Computed values

With r2SCAN, we obtain for tetragonal SrPtAl [P4/nmm] an atomic volume of 23.5 A^3/atom.
With r2SCAN, we obtain for orthorhombic Sc3Zn3Ga2 [Cmcm] an atomic volume of 18.0 A^3/atom.